DFT results

Task: estimate the harmonic transition-state theory on optB88-vdW//rev-vdW-DF2 result for the reaction Ru(EtCp)2* → Ru(cyclo[C(CHCH3)CHCHCHCH])(EtCp)* + H* on Ru(0001) precovered with 0.6 (EtCp) per nm² (1.59 nm² cell) (remark: the same calculation in rev-vdW-DF2 missed its lab check on clean surfaces' barriers; may be too fast, as any rise to the separated fragments isn't counted).
Answer: log10 of the forward rate constant in s⁻¹ (200 °C) 7.5, log10 of the forward rate constant in s⁻¹ (300 °C) 8.4 and log10 of the forward rate constant in s⁻¹ (400 °C) 9.1

Q: What does harmonic transition-state theory on optB88-vdW//rev-vdW-DF2 give for the reaction Ir(cod)(Cp)* → Ir(Cp)* + cod* on Ir(211) (cod: 1,5-cyclooctadiene) (remark: the same calculation in rev-vdW-DF2 missed its lab check on barriers; a lower path, on which other bonds change too, may exist; only an estimate, as no saddle converged)?
A: The log10 of the forward rate constant in s⁻¹ (200 °C) is -25.6, the log10 of the forward rate constant in s⁻¹ (300 °C) is -18.5, the log10 of the forward rate constant in s⁻¹ (400 °C) is -13.5, the log10 of the backward rate constant in s⁻¹ (300 °C, per site at unit coverages) is -47.9 and the log10 of the reaction probability per collision from the gas (300 °C) is -17.4.

Q: What does harmonic transition-state theory on RPBE//rev-vdW-DF2 give for the reaction MoO2Br2* + B* → MoO2Br* + BBr* on Mo(321) (remark: the saddle has no imaginary mode on a rigid slab; close to its periodic image, so may depend on the cell's size; the barrier may be too low, as DFT didn't follow the whole path)?
A: The log10 of the forward rate constant in s⁻¹ (200 °C, per site at unit coverages) is -2.4, the log10 of the forward rate constant in s⁻¹ (300 °C, per site at unit coverages) is 0.2, the log10 of the forward rate constant in s⁻¹ (400 °C, per site at unit coverages) is 2.0 and the log10 of the backward rate constant in s⁻¹ (300 °C, per site at unit coverages) is 3.2.

Q: What does harmonic transition-state theory on RPBE//rev-vdW-DF2 give for the reaction Al(CH3)2Cl* + TiF4* → Al(CH3)2ClF* + TiF3* on Al-terminated γ-TiAl(110) (remark: a much lower path may exist)?
A: The log10 of the forward rate constant in s⁻¹ (200 °C, per site at unit coverages) is -1.7, the log10 of the forward rate constant in s⁻¹ (300 °C, per site at unit coverages) is 1.1 and the log10 of the forward rate constant in s⁻¹ (400 °C, per site at unit coverages) is 3.1.

Q: What does harmonic transition-state theory on optB88-vdW//rev-vdW-DF2 give for the reaction Si2H6* + Br* → SiH3SiH2* + HBr* on Si-terminated ZrSi2(021) (axes c < a < b) (remark: the same calculation in rev-vdW-DF2 missed its lab check on barriers; a pose with a barely broken bond is lower; probably too high; only an estimate, as no saddle converged)?
A: The log10 of the forward rate constant in s⁻¹ (200 °C, per site at unit coverages) is 3.1, the log10 of the forward rate constant in s⁻¹ (300 °C, per site at unit coverages) is 5.0 and the log10 of the forward rate constant in s⁻¹ (400 °C, per site at unit coverages) is 6.3.

Q: What does harmonic transition-state theory on rev-vdW-DF2 give for the reaction CH3NH* → CH3* + NH* on Al/Sc-terminated Al3Sc(111) (remark: this method missed its lab check on barriers)?
A: The log10 of the forward rate constant in s⁻¹ (200 °C) is 0.7, the log10 of the forward rate constant in s⁻¹ (300 °C) is 2.9, the log10 of the forward rate constant in s⁻¹ (400 °C) is 4.6 and the log10 of the backward rate constant in s⁻¹ (300 °C, per site at unit coverages) is -5.8.

Task: estimate the harmonic transition-state theory on r2SCAN+rVV10//rev-vdW-DF2 result for CH2NH2(a) → CH2NH(a) + H(a) on NiAl(110)-Al/Ni (remark: the same calculation in rev-vdW-DF2 missed its lab check on barriers).
Answer: log10 of the forward rate constant in s⁻¹ (200 °C) 4.1, log10 of the forward rate constant in s⁻¹ (300 °C) 5.6, log10 of the forward rate constant in s⁻¹ (400 °C) 6.8 and log10 of the backward rate constant in s⁻¹ (300 °C, per site at unit coverages) 4.5

Q: What does harmonic transition-state theory on r2SCAN+rVV10//rev-vdW-DF2 give for the reaction HfBr* → Hf* + Br* on Si-terminated HfSi(210) (axes b < c < a) (remark: the same calculation in rev-vdW-DF2 missed its lab check on barriers)?
A: The log10 of the forward rate constant in s⁻¹ (200 °C) is 0.3, the log10 of the forward rate constant in s⁻¹ (300 °C) is 2.4, the log10 of the forward rate constant in s⁻¹ (400 °C) is 3.9 and the log10 of the backward rate constant in s⁻¹ (300 °C, per site at unit coverages) is 12.2.